Calculations on the recoil ejection of F from the surface of Si0.5Ge0.5(100)-(2×1), with one H on each dimer atom, then modified (added HF: 3.3 per nm²) (kick along the outward normal to the F atom, which has 1 F-Si bond to the surface and is outermost, 1.22 nm² cell at 0 K) with r²SCAN molecular dynamics (remark: not checked against measurements; from the kinematics of one elastic head-on hit from behind, so not a sputtering threshold) yield a binary-collision lower limit on the He ion energy needed for the threshold recoil of 14.2 eV, a binary-collision lower limit on the Ne ion energy needed for the threshold recoil of 8.18 eV, a binary-collision lower limit on the Ar ion energy needed for the threshold recoil of 9.35 eV, a binary-collision lower limit on the Kr ion energy needed for the threshold recoil of 13.6 eV, a binary-collision lower limit on the Xe ion energy needed for the threshold recoil of 18.5 eV and an electron energy at which the maximum energy transfer T_max equals the threshold recoil energy of 66.4 keV.